formula & symmetry & case & functional & remark & result \\
\hline
sinoite (Si$_{2}$N$_{2}$O) & - & Ni incorporated on the Si sublattice, charge -2, spin 1, about C1 symmetry, nucleus: Ni with 1 O at 1.88 Å and 3 N at 1.93 to 1.96 Å, part of the defect and with the most spin & DD-PBE0 on HSE06 geometries & not checked against measurements; the sign means little, as η is near 1 & C$_{Q}$(⁶¹Ni) 29.9 MHz \\
rutile TiO2 & P42/mnm & Ni on Ti's site, charge +2, spin 1, about Cs symmetry, nucleus: Ni with 6 O at 1.85 to 1.87 Å, part of the defect, 1.86 Å from the atom with the most spin & HSE & not checked against measurements; a lower, rearranged state exists; the ground state is unsure; the sign means little, as η is near 1 & C$_{Q}$(⁶¹Ni) -3.23 MHz; η$_{EFG}$ 0.92 \\
cubic BN & - & Ni incorporated on the B sublattice, charge 0, spin 3/2, about Td symmetry, nucleus: Ni with 4 N at 1.79 Å, part of the defect and with the most spin & PBEsol on HSE06 geometries & not checked against measurements & C$_{Q}$(⁶¹Ni) 0.00 MHz \\